DFT results

Q: What does DFT (PBE) give for Ga2AlP3 (Cm) (Cm order with 39% unlike pairs)?
A: The ΔE_f is -0.5 eV per atom.

Task: estimate the HSE06@PBE result for a sheet of SnSb2Te4.
Answer: electron affinity (EA) 4.1 eV

Q: What does HSE06@PBE give for GeSi2 (#8)?
A: The calculated direct gap E_g,dir is 1.006 eV.

Task: estimate the DFT-LDA result for ordered Mg0.5Hg0.5Se (#115) (in the CdHgSe2 lattice).
Answer: elastic stiffness c33 58.11 GPa, elastic stiffness c44 19.33 GPa, VRH Poisson's ratio 0.367, polycrystalline longitudinal sound velocity 3.420 km/s, shear sound speed (polycrystalline) 1.565 km/s and Debye temperature (elastic) 173.4 K

Q: What does DFT (PBE) give for ordered ScGa0.5Al0.5O3 (#146) (strained +0.75% in shear between [0001] and [1-100])?
A: The calculated direct gap E_g,dir is 4.538 eV.

Task: estimate the DFT (PBEsol) result for ordered PbHf0.5Ti0.5O3 (#44).
Answer: calculated band gap E_g 2.3 eV

Task: estimate the DFT (PBEsol) result for Ti5MoIr6 (#6) (biaxial ε_∥ = -0.75%, (010) plane).
Answer: distance from Mo to its farthest first-shell neighbor 2.966 Å and ε_zz (z normal to the (010) plane) 0.662 %

Q: What does DFT (PBEsol) give for Hg2O (Pn-3m)?
A: The mean atomic volume is 23 Å³/atom.